We ran DFT-r2SCAN on Rh2SrGe2 (space group I4/mmm) and found that its volume is 19.1 Å³/atom.
When CsAg2AuTe2 (space group P1) is calculated with rev-vdW-DF2, the volume is 31.4 Å³/atom.
When CuInGeSe4 (space group I-4) is calculated with r2SCAN+rVV10, the volume is 25.1 Å³/atom.
When half-Heusler BiMgLi is calculated with DFT-PBE, the volume is 26.5 Å³/atom.